At the AM05 level, germanium at the silicon position in orthorhombic Nb5Si2P (Fmmm, No. 69) (1/8 substitution) shows an electronic density of states near the Fermi level (within about 0.4 eV) of 0.527 states/eV per atom. At the DFT (PBEsol) level, the (100) surface of YSc2ZrSb2 (I4mm) (4.2 Å film) shows a surface energy σ of 1.3 J/m². At the r2SCAN meta-GGA level, monoclinic Sc8Ni6InSn (P2/m, No. 10) shows an average volume per atom of 17 Å3/atom. According to DFT (PBEsol), Re substituting for Co in B2 CoFe (Pm-3m) (1 in 16) has a substitutional energy of 1.1 eV. At the DFT (PBEsol) level, monoclinic MnFeS3 (P21/m, No. 11) shows a shortest nearest-neighbor distance of 2.165 angstrom. At the r²SCAN+D3(BJ) level, monoclinic V2Sn3Se10 (C2/m, No. 12) shows a formation energy of -0.5 eV per atom. According to r2SCAN meta-GGA, rhombohedral TiTa2Nb3C3 (R3, No. 146) has a length of lattice vector a of 5.384 angstrom and a lattice parameter c of 14.87 angstrom. According to DFT-LDA, Ir2InGa (P4/mmm) has an electronic density of states near the Fermi level (within about 0.2 eV) of 0.328 states/eV per atom and a Fermi-surface average of vF of 7.367 10⁵ m/s. According to MACE-MPA-0 (machine-learned potential), a neutral germanium vacancy defect in monoclinic Sn2GeSiO8 (P2/m, No. 10) (48-site supercell, all Δμ = 0 relative to the elemental phases) has a defect formation energy of 10.1 eV. According to r2SCAN meta-GGA, ZrTa2Al4 (I4/mmm) has an average volume per atom of 17 Å3/atom. At the r²SCAN+D3(BJ) level, orthorhombic TaPtTe5 (Cmcm, No. 63) shows an average volume per atom of 28 Å3/atom. According to HSE12, monoclinic Au7In2Ga2 (C2/m, No. 12) has an average volume per atom of 20 Å3/atom. According to TM, a neutral sulfur vacancy defect (site 1 of 3) in monoclinic In2Ga2S5Se (C2, No. 5) (30-site supercell, all Δμ = 0 relative to the elemental phases) (remark: doubtful: it includes the strain energy of another functional's geometry) has a defect formation energy of 1.5 eV. According to DFT (PBEsol), the (10-10) surface of UPt3 (P63/mmc) (9.8 Å film) has an electronic density of states near the Fermi level (within about 0.2 eV) of 1.768 states/eV per atom, a DOS spin polarization near EF of 73.97 % and a highest spin magnetic moment among all atomic sites of 1.534 μB. According to r²SCAN+D3(BJ)-ATM, a (0 1 0)-oriented surface of orthorhombic ZrPtGe (Pnma, No. 62) (7.9 Å thick film) has a surface energy σ of 2.4 J/m². According to N12, GeC (P42/mnm) has an average volume per atom of 12 Å3/atom.